Simulation summary

At the rev-vdW-DF2 level, an ordered monolayer of the amine C10H6F17N (R-NH2 → RNH2*, R = 1H,1H,2H,2H-perfluorodecyl) on bare monoclinic ZrO2(-111) (remark: this kind of calculation missed its lab check) shows an optimal packing density in terms of energy per molecule, comparing 2.25 and 3.38 of 2.25 molecules/nm².
According to optB88-vdW on rev-vdW-DF2 geometries, an ordered monolayer of the phosphonic acid C12H27O3P (R-PO(OH)2 → RPO3H* + H*, R = dodecyl, H* on a surface anion) on adsorbate-free AlN(101̄0) (remark: this kind of calculation missed its lab check; at one density or more, protons moved, so the layer isn't quite the equation's product; at one density or more, the molecules pull a cation off the surface, and may etch it) has a most stable coverage by energy per molecule (among 2.59, 3.24 and 4.32) of 3.24 molecules/nm².
According to r2SCAN+rVV10 on rev-vdW-DF2 geometries, an ordered monolayer of the thiol C11H24S (R-SH → RS* + ½ H2, R = undecyl) on clean tantalum (110) surface (remark: this kind of calculation missed its lab check) has a most stable coverage by energy per molecule (among 3.72, 4.35 and 5.21) of 3.72 molecules/nm².
At the r2SCAN+rVV10 on rev-vdW-DF2 geometries level, an ordered monolayer of the sulfonic acid C6H6O3S (R-SO3H → RSO3* + ½ H2, R = phenyl) on bare Ir(111) (remark: this kind of calculation missed its lab check) shows a most stable coverage by energy per molecule (among 3.93, 4.49 and 5.24) of 5.24 molecules/nm².